Calculated properties

crystal & functional & remark & electron injection barrier [eV] & hole injection barrier [eV] \\
\hline
film of V$_3$Ir on BP(110) & r²SCAN with HSE06 band edges & this method failed its lab check & 1.29 & 0.65 \\